Computed values

Q: What does PBE+D3(BJ) give for the (001) surface of LuGaO3 in C2/m (17.9 Å film)?
A: The electron affinity is 4.70 eV.